Zn4CuPtLa2 (Amm2, #38) by r²SCAN → density of states within about 0.2 eV of the Fermi energy 0.415 states/eV per atom
PdPtAgGa (I4/mmm) by rev-vdW-DF2 → density of states within about 0.2 eV of the Fermi energy 0.275 states/eV per atom
NbSnSSe3 (P3m1) by vdW-DF-cx → density of states within about 0.2 eV of the Fermi energy 0.664 states/eV per atom
Sr2CuGa (R3m) by GGA-PBEsol → density of states within about 0.2 eV of the Fermi energy 0.845 states/eV per atom, arithmetic mean of the Voigt and Reuss shear moduli 9.41 GPa, E_Hill 24.69 GPa, c11 52.94 GPa, c12 20.88 GPa, c13 11.64 GPa
Cu2YLaGe2 (P-3m1, #164) by HSE → density of states within about 0.2 eV of the Fermi energy 0.191 states/eV per atom
PtCoSi (F-43m, #216), same cell size and shape as IrPtSi by GGA-PBEsol → density of states within about 0.2 eV of the Fermi energy 0.634 states/eV per atom, mean Fermi speed 4.753 10⁵ m/s, maximum local spin moment 0.000 μ_B
AuRhIr2Ba2B4 (C222, #21) by r²SCAN → density of states within about 0.2 eV of the Fermi energy 0.339 states/eV per atom
ZnLu (Pm-3m, #221), same cell size and shape as ScZn by LDA → density of states within about 0.2 eV of the Fermi energy 0.998 states/eV per atom, mean Fermi speed 3.099 10⁵ m/s, arithmetic mean of the Voigt and Reuss shear moduli 48.53 GPa, E_Hill 129.2 GPa, c11 158.1 GPa, c12 111.9 GPa
Ba2Ag (R-3m) by PBEsol+SOC → density of states within about 0.2 eV of the Fermi energy 1.038 states/eV per atom, mean Fermi speed 3.515 10⁵ m/s
MgScZnSn (F-43m) by HISS → density of states within about 0.2 eV of the Fermi energy 0.565 states/eV per atom, mean Fermi speed 6.778 10⁵ m/s
D1a Ni4Mo, ε_biax = +3% in the (001) plane, all other strains zero by revTPSS → density of states within about 0.2 eV of the Fermi energy 1.083 states/eV per atom
InSe (I4/mmm) by rev-vdW-DF2 → density of states within about 0.2 eV of the Fermi energy 0.180 states/eV per atom, mean Fermi speed 4.907 10⁵ m/s, energy per atom referenced to the R3m structure 26.92 meV/atom